DFT results

| Formula | Symmetry | System | Theory | Result |
|---|---|---|---|---|
| L12 CoPd3 | - | (111) surface, 6.7 Å thick film | DFT (PBE) | ⟨dNN⟩ 2.662 angstrom; slab thickness between the outermost nuclei 4.474 angstrom; minimum atomic pair distance r_min 2.612 angstrom |
| O3-type sodium chromium disulfide | - | (11-20) surface, 8.8 Å thick film | DFT (r2SCAN) | ⟨dNN⟩ 2.461 angstrom; slab thickness between the outermost nuclei 7.519 angstrom; minimum atomic pair distance r_min 2.283 angstrom |
| vanadium dioxide | - | thin (100)-oriented layer, thickness ≈ 11 Å, Se substituted for the outermost O | DFT (PBEsol) | ⟨dNN⟩ 1.918 angstrom; thickness between the outermost atoms 12.57 angstrom; nearest-neighbour separation between a substitutional atom and the host film 2.424 angstrom |
| Sc2CuGeN4 | P-6m2 | (11-20) surface, 5.1 Å film | DFT (PBEsol) | ⟨dNN⟩ 1.917 angstrom; slab thickness between the outermost nuclei 4.052 angstrom; minimum atomic pair distance r_min 1.792 angstrom |
| Sn4Ge3 | C2/m | (001) surface, 12.3 Å thick film | DFT (PBE) | ⟨dNN⟩ 2.874 angstrom; slab thickness between the outermost nuclei 9.994 angstrom; minimum atomic pair distance r_min 2.783 angstrom |
| TiTaC2 | R-3m | (11-20) surface, 4.6 Å thick film | DFT (PBEsol) | ⟨dNN⟩ 2.131 angstrom; slab thickness between the outermost nuclei 3.125 angstrom; minimum atomic pair distance r_min 2.078 angstrom |
| Sb2SSeTe | R3m | nanosheet, 2-layer stack | PBE+D3(BJ) | ⟨dNN⟩ 2.823 angstrom; thickness between the outermost atoms 16.51 angstrom; mean interlayer spacing ⟨d⟩ 9.475 angstrom |
| IrNiGeSi | Pmm2 | (110) surface, 9.1 Å thick film | DFT (r2SCAN) | ⟨dNN⟩ 2.374 angstrom; slab thickness between the outermost nuclei 7.035 angstrom; minimum atomic pair distance r_min 2.329 angstrom |
| ordered ZnS0.25Se0.25Te0.5 | P3m1 | (11-20) surface, 8.2 Å thick film | DFT (PBEsol) | ⟨dNN⟩ 2.415 angstrom; slab thickness between the outermost nuclei 6.981 angstrom; minimum atomic pair distance r_min 2.239 angstrom |
| cesium triiodide | Pnma | (001) surface, 5.2 Å thick film | DFT (r2SCAN) | ⟨dNN⟩ 3.162 angstrom; slab thickness between the outermost nuclei 5.176 angstrom; minimum atomic pair distance r_min 2.874 angstrom |
| Cu2WS4 | P-42m | sheet, 4 layers | PBE+D3(BJ) | ⟨dNN⟩ 2.261 angstrom; thickness between the outermost atoms 17.85 angstrom; mean interlayer spacing ⟨d⟩ 5.080 angstrom |
| PbSn4Se5 | I4/mmm | (110) surface, 12.0 Å thick film | DFT (PBEsol) | ⟨dNN⟩ 2.804 angstrom; slab thickness between the outermost nuclei 9.066 angstrom; minimum atomic pair distance r_min 2.777 angstrom |
| CoCu5 | P2/m | (001) surface, 18.5 Å thick film | DFT (PBEsol) | ⟨dNN⟩ 2.473 angstrom; slab thickness between the outermost nuclei 16.43 angstrom; minimum atomic pair distance r_min 2.473 angstrom |
| Na2Zn2S3 | P2_1/c | (010) surface, 3.5 Å thick film | DFT (PBEsol) | ⟨dNN⟩ 2.333 angstrom; slab thickness between the outermost nuclei 2.072 angstrom; minimum atomic pair distance r_min 2.174 angstrom |
| zinc-blende aluminum phosphide | - | (110) surface, 15.6 Å thick film | DFT (PBE) | ⟨dNN⟩ 2.364 angstrom; slab thickness between the outermost nuclei 13.99 angstrom; minimum atomic pair distance r_min 2.332 angstrom |
| Ru3Rh4 | C2/m | (100) surface, 8.9 Å film | DFT (PBE) | ⟨dNN⟩ 2.606 angstrom; slab thickness between the outermost nuclei 7.937 angstrom; minimum atomic pair distance r_min 2.543 angstrom |
| wurtzite indium antimonide | - | (10-10) surface, 8.0 Å thick film | DFT (r2SCAN) | ⟨dNN⟩ 2.800 angstrom; slab thickness between the outermost nuclei 6.007 angstrom; minimum atomic pair distance r_min 2.763 angstrom |
| LaGa2 | P6/mmm | (11-20) surface, 10.7 Å thick film | DFT (PBEsol) | ⟨dNN⟩ 2.764 angstrom; slab thickness between the outermost nuclei 8.762 angstrom; minimum atomic pair distance r_min 2.466 angstrom |
| MnP-type platinum monogermanide | - | (100) surface, 11.5 Å thick film | DFT (r2SCAN) | ⟨dNN⟩ 2.476 angstrom; slab thickness between the outermost nuclei 10.73 angstrom; minimum atomic pair distance r_min 2.435 angstrom |
| Ta2Nb3CN4 | I4/mmm | (110) surface, 6.6 Å thick film | DFT (PBEsol) | ⟨dNN⟩ 2.112 angstrom; slab thickness between the outermost nuclei 4.758 angstrom; minimum atomic pair distance r_min 2.021 angstrom |
| HfO2 | Pca21 | (010) surface, 5.0 Å film | DFT (PBE) | ⟨dNN⟩ 1.998 angstrom; slab thickness between the outermost nuclei 4.190 angstrom; minimum atomic pair distance r_min 1.951 angstrom |
| InScO3 | C2/m | (001) surface, 6.6 Å thick film | DFT (PBEsol) | ⟨dNN⟩ 2.094 angstrom; slab thickness between the outermost nuclei 4.372 angstrom; minimum atomic pair distance r_min 2.043 angstrom |
| chalcopyrite cadmium germanium phosphide | - | (110) surface, 4.0 Å thick film | DFT (r2SCAN) | ⟨dNN⟩ 2.303 angstrom; slab thickness between the outermost nuclei 3.084 angstrom; minimum atomic pair distance r_min 2.225 angstrom |
| ordered CdS0.5Se0.5 | P3m1 | (11-20) surface, 4.2 Å thick film | DFT (PBEsol) | ⟨dNN⟩ 2.482 angstrom; slab thickness between the outermost nuclei 2.716 angstrom; minimum atomic pair distance r_min 2.449 angstrom |